First-principles data

[HSE] RbNaCuAs in P21/m: calculated band gap = 1.33 eV
[HSE] Ga₂IrSc in Cmcm, #63: calculated band gap = 0.00 eV
[HISS] Cd₃MgSTe₃ in R3m, #160, (11-20) face, 6.7 Å film: calculated band gap = 2.83 eV
[HSE] LuNbO₄ in C2/m, #12, (001) face, 20.2 Å film: calculated band gap = 4.50 eV